Simulation summary

Formula & System & Functional & Remark & Result \\
\hline
gas-phase reaction NbCl5 + H2O → NbCl4(OH) + HCl & - & PBE0-D3(BJ) & not checked against measurements; the barrier from the reactants' complex may be much higher & one-step enthalpic barrier at 298 K, measured from the isolated reactants 11.9 kJ mol⁻¹; single-step activation entropy from isolated reactants at T = 298 K, p = 1 bar -140 J/(mol K) \\
O/NiAl(110) with 13.0 O atoms nm⁻² adsorbed on the originally clean surface & 0.92 nm² cell & r2SCAN+rVV10 & a rebuilt layer, which a real surface needn't reach; from a provisional projection; r2SCAN+rVV10's magnetism here may be an artefact & ⟨ICOHP⟩ of intact Ni–Al back bonds, before modification, surface Ni sites taking up 1 added O -1.63 eV; avg. ICOHP (Ni–Al back bonds, intact), after modification, surface Ni bound to 1 added O -0.78 eV \\